{"formula": "B-substituted wurtzite GaN (8.33% cation-site substitution)", "case": "(0001) epitaxial film, biaxial strain of +3%, alloy modelled by one Ga44B4N48 SQS, spatially uniform P reversal passing through hexagonal BN-like layers", "xc": "r2SCAN", "P_sp (half the switching charge along c) [μC/cm2]": 127.5}
{"formula": "wurtzite AlN doped with Sc (50% of all cation sites), with the dopants restricted to alternating c-planes", "case": "mechanically free, Al24Sc24N48 cell, homogeneous polarity inversion along the layered hexagonal pathway", "xc": "r2SCAN", "P_sp (half the switching charge along c) [μC/cm2]": 107.9}
{"formula": "Mg-substituted wurtzite ZnO (50% cation-site substitution)", "case": "(0001) epitaxial film, biaxial strain of +1%, alloy modelled by one Zn24Mg24O48 SQS, spatially uniform P reversal passing through hexagonal BN-like layers", "xc": "r2SCAN", "P_sp (half the switching charge along c) [μC/cm2]": 75.8}
{"formula": "Sc-substituted wurtzite GaN (37.5% cation-site substitution)", "case": "unstressed, one Ga30Sc18N48 SQS, uniform polarity inversion across the flat-layer hexagonal state", "xc": "r²SCAN+rVV10", "P_sp (half the switching charge along c) [μC/cm2]": 114.2, "mean anion shift relative to the cation sublattice [Å]": 1.164, "mean effective charge of an anion over its switching displacement [e]": -3.02}